Calculated properties

PBEsol+SOC + Landauer transport run on S at the Σ3 symmetric tilt GB (coherent twin, plane (112), axis [1-10]) in bcc W, substituting for W, 1.36 solute atoms per nm² (remark: the same calculation in r2SCAN missed its lab check on pure metals' clean boundaries; the functionals differ widely on the added resistance; may not be converged) finished: change in specific resistance relative to the clean grain boundary = 0.1 fΩ m², Sharvin-corrected specific resistance = 1.29 fΩ m², mean reflection coefficient for electrons = 50.2 %, area-normalized Landauer conductance = 0.3894 ×10¹⁵ S/m²
r2SCAN + Landauer transport run on Cu at the Co site of the Σ9 (221) symmetric tilt grain boundary about [1-10] in fluorite CoSi2, 2.36 solute atoms per nm² (remark: this method missed its lab check on pure metals' clean boundaries; may not be converged) finished: change in specific resistance relative to the clean grain boundary = 0.070 fΩ m², Sharvin-corrected specific resistance = 2.05 fΩ m², mean reflection coefficient for electrons = 62.4 %, area-normalized Landauer conductance = 0.3049 ×10¹⁵ S/m²
LAK + Landauer transport run on Si at the Σ9 (114)[1-10] symmetric tilt grain boundary in fcc Ir, substituting for Ir, 0.8 solute atoms per nm² (remark: the same calculation in r2SCAN missed its lab check on pure metals' clean boundaries; a lower structure may exist; may not be converged) finished: change in specific resistance relative to the clean grain boundary = 0.032 fΩ m², Sharvin-corrected specific resistance = 0.602 fΩ m², mean reflection coefficient for electrons = 54.8 %, area-normalized Landauer conductance = 0.9102 ×10¹⁵ S/m²
r2SCAN + Landauer transport run on Ni on the Al site at the Σ3 (112)[1-10] symmetric tilt GB in L1_2 Al3Sc, 0.61 solute atoms per nm² (remark: this method missed its lab check on pure metals' clean boundaries; may not be converged) finished: change in specific resistance relative to the clean grain boundary = 0.14 fΩ m², Sharvin-corrected specific resistance = 1.92 fΩ m², mean reflection coefficient for electrons = 52.0 %, area-normalized Landauer conductance = 0.2703 ×10¹⁵ S/m²
PBEsol + Landauer transport run on molybdenum at the symmetric [-111] tilt boundary Σ7 (321) of fcc rhodium, substituting for Rh, 3.7 solute atoms per nm² (remark: the same calculation in r2SCAN missed its lab check on pure metals' clean boundaries; the solute hardly binds there; the solute's site lies off the boundary plane; may not be converged) finished: change in specific resistance relative to the clean grain boundary = 0.157 fΩ m², Sharvin-corrected specific resistance = 0.664 fΩ m², mean reflection coefficient for electrons = 60.4 %, area-normalized Landauer conductance = 0.9095 ×10¹⁵ S/m²
r2SCAN + Landauer transport run on zinc at the symmetric [-111] tilt boundary Σ7 (321) of fcc copper, substituting for Cu, 1.05 solute atoms per nm² (remark: this method missed its lab check on pure metals' clean boundaries; may not be converged) finished: change in specific resistance relative to the clean grain boundary = -0.011 fΩ m², Sharvin-corrected specific resistance = 0.146 fΩ m², mean reflection coefficient for electrons = 14.3 %, area-normalized Landauer conductance = 0.9811 ×10¹⁵ S/m²
LAK + Landauer transport run on Cu on the Ni site at the (111) twin boundary in MnP-type NiSi, 0.88 solute atoms per nm² (remark: the same calculation in r2SCAN missed its lab check on pure metals' clean boundaries; may not be converged) finished: change in specific resistance relative to the clean grain boundary = -0.020 fΩ m², Sharvin-corrected specific resistance = 1.60 fΩ m², mean reflection coefficient for electrons = 49.3 %, area-normalized Landauer conductance = 0.3076 ×10¹⁵ S/m²
PBEsol + Landauer transport run on Σ9 (221) symmetric tilt grain boundary about the [1-10] axis in CsCl-type NiAl with Mn in place of Ni, 4.06 solute atoms per nm² (remark: the same calculation in r2SCAN missed its lab check on pure metals' clean boundaries; a lower structure may exist; the functionals differ widely on the added resistance; what a magnetic solute adds depends strongly on the functional; may not be converged) finished: change in specific resistance relative to the clean grain boundary = 0.070 fΩ m², Sharvin-corrected specific resistance = 1.13 fΩ m², mean reflection coefficient for electrons = 54.7 %, area-normalized Landauer conductance = 0.4822 ×10¹⁵ S/m²
LAK + Landauer transport run on tantalum substituting for Al at the (211) twin boundary in θ-CuAl2, 2.71 solute atoms per nm² (remark: the same calculation in r2SCAN missed its lab check on pure metals' clean boundaries; may include another fault beside the boundary; the solute changed the boundary's structure; may not be converged) finished: change in specific resistance relative to the clean grain boundary = 0.298 fΩ m², Sharvin-corrected specific resistance = 1.25 fΩ m², mean reflection coefficient for electrons = 53.7 %, area-normalized Landauer conductance = 0.4313 ×10¹⁵ S/m²
PBEsol + Landauer transport run on Mg substitutionals on Si sites at the (131) TB in C54 TiSi2, 2.74 solute atoms per nm², with a the shortest axis and c the longest (remark: the same calculation in r2SCAN missed its lab check on pure metals' clean boundaries; may not be converged) finished: change in specific resistance relative to the clean grain boundary = -0.13 fΩ m², Sharvin-corrected specific resistance = 1.79 fΩ m², mean reflection coefficient for electrons = 52.7 %, area-normalized Landauer conductance = 0.2945 ×10¹⁵ S/m²
PBEsol + Landauer transport run on P substituting for Ru at the Σ5 (210)[001] symmetric tilt grain boundary in CsCl-type RuAl, 0.84 solute atoms per nm² (remark: the same calculation in r2SCAN missed its lab check on pure metals' clean boundaries; may not be converged) finished: change in specific resistance relative to the clean grain boundary = 0.74 fΩ m², Sharvin-corrected specific resistance = 2.44 fΩ m², mean reflection coefficient for electrons = 76.5 %, area-normalized Landauer conductance = 0.3140 ×10¹⁵ S/m²
PBEsol + Landauer transport run on fcc Al Σ11 (113)[1-10] symmetric tilt GB with F at the boundary, substituting for Al, 7.56 solute atoms per nm² (remark: the same calculation in r2SCAN missed its lab check on pure metals' clean boundaries; the solute changed the boundary's structure; may not be converged) finished: change in specific resistance relative to the clean grain boundary = 0.565 fΩ m², Sharvin-corrected specific resistance = 0.855 fΩ m², mean reflection coefficient for electrons = 56.4 %, area-normalized Landauer conductance = 0.6599 ×10¹⁵ S/m²
PBEsol + Landauer transport run on Mg at the (21-31) twin GB in Ru (hcp), substituting for Ru, 1.07 solute atoms per nm² (remark: the same calculation in r2SCAN missed its lab check on pure metals' clean boundaries; may not be converged) finished: change in specific resistance relative to the clean grain boundary = 0.063 fΩ m², Sharvin-corrected specific resistance = 0.830 fΩ m², mean reflection coefficient for electrons = 55.6 %, area-normalized Landauer conductance = 0.6702 ×10¹⁵ S/m²